First-principles data

Li4CuAsF3 (P6/mmm, No. 191), +1.5% uniaxial strain along [0001] by DFT (PBEsol) (remark: doubtful) => mean transverse normal strain -0.356 %
HfW2MoN4 (P-3m1, No. 164), +1.5% biaxial strain in the (10-10) plane by r2SCAN meta-GGA => length of lattice vector c 11.77 Å, density 13.61 g/cc, average nearest-neighbor distance ⟨d_NN⟩ 2.209 Å, minimum first-shell coordination distance d_min of Hf 2.278 Å, longest Hf bond length in the first coordination shell 2.288 Å, lattice strain Δd/d_0 of the (10-10) planes -1.066 %